Simulation summary

PBEsol predicts that a neutral vacant lanthanum site (12-fold site) in monoclinic Zn2Pt3La2 [P2_1/m] (calculated in a cell of 28 atoms) has a density of states within about 0.4 eV of the Fermi level of 0.445 states/eV per atom.
r2SCAN+SOC predicts that neutral interstitial calcium in tetragonal AlPt3Ca2Ge4 [P-4m2] (calculated in a cell of 30 atoms) has a density of states within about 0.4 eV of the Fermi level of 0.334 states/eV per atom.
TM predicts that a neutral vacant nitrogen site in hexagonal RhSr3N3 [P6_3/m] (calculated in a cell of 28 atoms) has a density of states within about 0.4 eV of the Fermi level of 0.638 states/eV per atom.
MS-PBEl gives orthorhombic AuNb5 [Cmmm] a density of states within about 0.4 eV of the Fermi level of 0.919 states/eV per atom.
PBEsol gives titanium at the silicon position in trigonal tantalum disilicide [P3_112] (site fraction 1/18) a density of states within about 0.4 eV of the Fermi level of 0.342 states/eV per atom.
HISS predicts that lithium at the magnesium position (13-fold site) in monoclinic InCuMg4 [C2/c] (site fraction 1/16) has a density of states within about 0.4 eV of the Fermi level of 0.290 states/eV per atom.
vdW-DF2 gives a neutral silver-on-aluminum antisite (site 1 of 2) in rhombohedral Al4Ag3 [R3] (calculated in a cell of 28 atoms) a density of states within about 0.4 eV of the Fermi level of 0.332 states/eV per atom.
HSE06 predicts that a neutral N vacancy (site 1 of 3) in Ta3W2N5 [P-6m2] (40-atom cell) has a density of states within about 0.4 eV of the Fermi level of 0.226 states/eV per atom.